Simulation summary

r2SCAN meta-GGA predicts that CaZn2Al5 (Immm) has a position of the reflectivity dip of 720 nm and a reflectance at the dip minimum of 63 %.